DFT results

compound  space group  system  method  remark  change in relaxed ideal work of fracture per Cl atom (energy at the new surface minus that in the bulk, negative if embrittling) [eV]  relative change in relaxed work of separation with respect to the pure crystal [%]  relaxed work of separation W_sep (both surfaces combined) [J m⁻²]
TaN  P-6m2  (10-10) cleavage with Cl replacing N atoms at the fracture plane, WC-type structure, 2.95 Cl per nm² or 1 per 4 primitive cells of the plane, neutral cell, cut between atomic planes 1.70 Å apart, with N outermost on one side and Ta on the other  r²SCAN  not checked against measurements; r2SCAN probably overstates the clean faces' magnetism; the clean faces are a reconstruction, which may need heat to form  -5.71  -64.7  1.47